Within r2SCAN, the Σ7 (321)[-111] symmetric tilt grain boundary in bcc Mo (pulled along its normal at 0 K with the lateral lattice held, 30-site bicrystal 2.7 Å across at its narrowest with boundaries 13 Å apart, 450 eV cutoff, strain counted from the clean bicrystal's length) is found to have a distance between the Mo-Mo neighbours that the load stretches most (at the highest stress) of 3.19 Å, a radius of the largest void, to the nearest nucleus (at the highest stress) of 2.3 Å and a largest lateral slip between neighbouring atoms (at the highest stress) of 0.2 Å.